Calculated properties

| Crystal | Symmetry | Case | Functional | Remark | Defect formation enthalpy ΔHf [eV] |
|---|---|---|---|---|---|
| As7 Ga6 In1 | I-4m2 | neutral As-site vacancy (V_As) (site 2 of 4), 28 atoms per supercell, pure elements as reference | HSE06 hybrid DFT | doubtful: it includes the strain energy of another functional's geometry | 3.51 |
| Al1 Ca1 Ga2 | Pnma | neutral Ga self-interstitial (Ga_i), 32 atoms per supercell, pure elements as reference | optPBE-vdW | doubtful: it includes the strain energy of another functional's geometry | 0.95 |
| Mg1 Pb3 S4 | C2/m | neutral Pb-site vacancy (V_Pb) (site 3 of 3), 48 atoms per supercell, pure elements as reference | r2SCAN meta-GGA | - | 2.27 |
| Ca1 Cu6 Mg6 | P6/mmm | neutral Cu-site vacancy (V_Cu), 39 atoms per supercell, pure elements as reference | PET-MAD-S 1.6 (machine-learned potential) | - | 0.97 |
| Co1 Fe2 Ni1 | Cm | neutral Fe on the Ni site (Fe_Ni), 36 atoms per supercell, pure elements as reference | r2SCAN+rVV10 | doubtful: it includes the strain energy of another functional's geometry | -0.17 |
| As2 Ga6 P3 Sb1 | Pm | neutral As-site vacancy (V_As) (site 2 of 2), 24 atoms per supercell, pure elements as reference | AM05 | doubtful: it includes the strain energy of another functional's geometry | 2.96 |
| Ti2Mn2Ir2ZnAl | P-4m2 | neutral Al vacancy, 32-atom cell, from the pure elements | DFT (PBEsol) | - | 3.75 |
| Al2 Gd1 Si2 | P-3m1 | neutral Al-site vacancy (V_Al), 30 atoms per supercell, pure elements as reference | MACE-MPA-0 (machine-learned potential) | - | 1.41 |
| C15 LaAl2 | - | neutral La-site vacancy (V_La), supercell of 24 atoms, under aluminum-rich conditions | HSE06 hybrid DFT | doubtful: it includes the strain energy of another functional's geometry | 0.30 |
| C1 Cr2 Sc2 Si2 | C2/m | neutral Cr on the Sc site (Cr_Sc), 28 atoms per supercell, pure elements as reference | DFT-LDA | doubtful: it includes the strain energy of another functional's geometry | 4.16 |
| Ge2 Hf1 Ni3 | P63/mmc | neutral Hf on the Ni site (Hf_Ni) (14-fold site), 36 atoms per supercell, pure elements as reference | DFT (PBEsol) | - | 0.59 |
| Mn3 Ta1 | P3m1 | neutral Mn-site vacancy (V_Mn) (site 2 of 5), supercell of 36 atoms, under tantalum-rich conditions | r2SCAN meta-GGA | not the ground state; doubtful: the cells may be in different spin or electronic states, so their differences needn't come from the stated change | 1.74 |
| In5AlAs6 | R3 | neutral As vacancy (site 4 of 4), 48-atom cell, from the pure elements | AM05 | doubtful: it includes the strain energy of another functional's geometry | 2.43 |
| Pd1 Ti1 Zn2 | F-43m | neutral Pd on the Zn site (Pd_Zn) (next to 4 Pd and 4 Zn), 32 atoms per supercell, pure elements as reference | DFT (PBEsol) | - | 0.01 |
| Ta2AgAl3 | P63/mmc | neutral Al-on-Ag antisite, 36-atom cell, from the pure elements | DFT (PBEsol) | - | 0.04 |
| Al1 Ga4 In1 P6 | Pmm2 | neutral Al on the Ga site (Al_Ga) (site 4 of 4), 24 atoms per supercell, pure elements as reference | DFT-LDA | doubtful: it includes the strain energy of another functional's geometry | -0.43 |
| Ca1 Sr2 Zn9 | C2/m | neutral Sr-site vacancy (V_Sr), 36 atoms per supercell, pure elements as reference | AM05 | doubtful: it includes the strain energy of another functional's geometry | 2.71 |
| Pd2 Rh5 Ru1 | I4/mmm | neutral Rh on the Pd site (Rh_Pd), 32 atoms per supercell, pure elements as reference | DFT (PBEsol) | - | -0.03 |
| Fe3 Ni4 Pt1 | Pmmm | neutral Ni on the Pt site (Ni_Pt), 32 atoms per supercell, pure elements as reference | PET-OMat-S (machine-learned potential) | - | 0.12 |
| Ba1 Ge2 Ni1 Ru1 | I-4m2 | neutral Ge on the Ni site (Ge_Ni), 25 atoms per supercell, pure elements as reference | r2SCAN+rVV10 | - | 1.75 |
| Pd1 Ru1 Si4 | R-3m | neutral Ru-site vacancy (V_Ru), 24 atoms per supercell, pure elements as reference | r2SCAN meta-GGA | - | 1.82 |
| Bi2 Ge1 Se4 | R-3m | neutral Ge on the Bi site (Ge_Bi), (0001) biaxial strain ε = +0.8% (indexed on the ordered crystal's axes), 28 atoms per cell, elemental reference states | BEEF-vdW | doubtful: it includes the strain energy of another functional's geometry | -0.56 |
| As1 Mn1 Rb1 | P4/nmm | neutral Mn on the As site (Mn_As), 24 atoms per supercell, pure elements as reference | r2SCAN meta-GGA | doubtful: it includes the strain energy of another functional's geometry | 5.31 |
| Mg1 Ru1 Si4 | Fmmm | neutral Mg-site vacancy (V_Mg), 24 atoms per supercell, pure elements as reference | HSE06 hybrid DFT | doubtful: it includes the strain energy of another functional's geometry | 1.34 |